GGA-PBE predicts that hexagonal Hf3Co3Ge2Si in P-6, No. 174 (remark: doubtful) has a largest local magnetic moment (spin contribution) of 0.330 μB. GGA-PBE predicts that a Zn substitutional on Li in tetragonal LiCuO in I4/mmm, No. 139 (1 in 12) has an a of 8.514 Å, a unit-cell parameter c of 3.922 Å, a mean distance between the dopant and its 4 nearest neighbours of 2.350 Å and a lattice volume change on a per-atom basis of 1.343 %. GGA-PBE gives a (111)-oriented film of Ni3Fe (about 10 Å thick, with Co for the outermost Ni) a ⟨d_NN⟩ of 2.472 Å, a distance between the outermost atomic planes of 8.145 Å and a distance from a substituted site to the nearest host atom in the film of 2.449 Å. GGA-PBEsol predicts that a (0001) film of Ni (about 10 Å thick, with Cu for the outermost Ni) has a WF of 5.07 eV.